{"compound": "MnFeZn4", "space_group": "P4/mmm", "system": "uniaxial [100] strain of +1.6%", "method": "r2SCAN", "density of states within about 0.2 eV of the Fermi level [states/eV per atom]": 0.434, "spin polarisation near the Fermi level [%]": -45.17, "largest spin moment on one atom [μB]": 3.899, "energy relative to the unstrained cell [meV/atom]": 1.353, "uniaxial stress, positive in tension [GPa]": 1.955}
{"compound": "Tl4As3Bi", "space_group": "P-43m", "method": "HSE06", "density of states within about 0.2 eV of the Fermi level [states/eV per atom]": 0.060, "shear modulus (Hill average) [GPa]": 18.89, "Young's modulus (Hill average) [GPa]": 49.24, "elastic constant C11 [GPa]": 58.70, "elastic constant C12 [GPa]": 33.16, "elastic constant C44 [GPa]": 24.57}